Computed values

At the PET-OMat-S (machine-learned potential) level, germanium (space group Ia-3) shows a ΔE relative to P43212 of -16.94 meV per atom.

At the non-SCC DFTB (tight binding) level, silica (space group P6222) shows a ΔE relative to P43212 of 1.74 meV per atom.